DFT results

Formula & Symmetry & Case & Theory & Remark & Result \\
\hline
monoclinic HfO$_2$ & P2$_1$/c, #14 & B$_{i}$, lowest formation energy configuration for each q & DFT-HSE06 & not checked against measurements & transition level above valence band (+1/-1) 4.89 eV; pressure coefficient of the transition level's height above the valence band (+1/-1) -3 meV/GPa; pressure coefficient of the transition level's depth below the conduction band (+1/-1) 4 meV/GPa \\
amorphous InGaZnO$_4$ with a low mass density of 5.53 g cm⁻³ & - & O atom (bonded to 1 In, 1 Ga and 1 Zn at 1.84 to 2.07 Å), pristine, quenched model 4 & HSE06 on r²SCAN geometries & such values missed their lab check; a learned potential made the glass & quadrupole coupling C_Q of ¹⁷O 5.13 MHz \\
superlattice of alternating (110) layers of rock-salt MgO and CaO & - & 1/1 cation monolayers per period, no external stress, P4/mmm phase, a ≤ b in pseudocubic notation & DFT (LDA) & not checked against measurements & lattice constant a 4.490 Å; lattice constant b 4.490 Å; lattice constant c 4.485 Å; volume per formula unit 22.60 Å³ \\
the gas-phase reaction GeMe3(StBu) → GeMe3 + StBu & - & - & PBE0-D3(BJ) & not checked against measurements & bond dissociation enthalpy at 298 K 322.6 kJ/mol; reaction entropy at 298 K and 1 bar 182 J/(mol K) \\
CaF$_2$ & Fm$\bar{3}$m, #225 & (O$_{F}$–V$_{F}$) defect complex, charge 0, C2v symmetry, atom: the defect's O, with 4 Ca as neighbours & DFT-r2SCAN & - & on-site force constant (stiffest axis, with all other atoms held) 12.5 eV/Å²; on-site force constant (middle axis, with all other atoms held) 8.54 eV/Å²; on-site force constant (softest axis, with all other atoms held) 7.58 eV/Å² \\
β-Si3N4 & P63/m & O on N's site next to a vacancy of N, in its lowest form at each charge & DD-r²SCAN & not checked against measurements & relaxation volume (charge 0) -0.5 Å³; slope of the formation energy with tensile biaxial strain in the (001) plane (charge 0) -77 meV/%; slope of the formation energy with tensile strain under uniaxial stress along [100] (charge 0, minimum over orientations) -185 meV/%; slope of the formation energy with tensile strain under uniaxial stress along [100] (charge 0, maximum over orientations) 168 meV/% \\
hydroxylated monoclinic ZrO$_2$($\bar{1}$11) with 4.5 bridging OH/nm² & - & reaction O-H* + O-Zr(NMe2)3* → (O)2Zr(NMe2)2* + HNMe2 (later ligand exchange; following O-H* + Zr(NMe2)4 → O-Zr(NMe2)3* + HNMe2; the grafted Zr is bonded to two O of the surface), cell cross-section 1.33 nm² parallel to the surface & HSE06-D3(BJ)//r²SCAN+rVV10 & r2SCAN+rVV10 missed its lab check on barriers; other bonds change too & overall barrier (largest rise from any state to a later one, desorption included) 1.54 eV \\
C dangling bond back-bonded to three Si atoms near the interface of SiO$_2$ on the polar faces of 4H-SiC (model 2) & - & depth 1.0 Å in the 4H-SiC, SiO$_2$ on C-face (000$\bar{1}$), interface 2 & DFT-HSE06 & one site in one model; this method failed its lab check & vertical level above valence band of 4H-SiC (charge 0 to -1) 2.16 eV; relaxation energy after the vertical transition (charge 0 to -1) 0.58 eV; vertical level above valence band of 4H-SiC (charge -1 to 0) 1.00 eV; relaxation energy after the vertical transition (charge -1 to 0) 0.58 eV; mass-weighted displacement ΔQ between the charge states (0/-1) 1.5 amu^½ Å \\